monoclinic HfO2 (space group P21/c), In on Hf's site next to interstitial Li, charge -1, spin 1/2, about C1 symmetry; DD-PBE0 on HSE06 geometries (remark: this charge is never the stable one); spin population summed over all Hf atoms: 0.63 electrons; spin population summed over all In atoms: 0.00 electrons; spin population summed over all Li atoms: 0.01 electrons; spin population summed over all O atoms: 0.35 electrons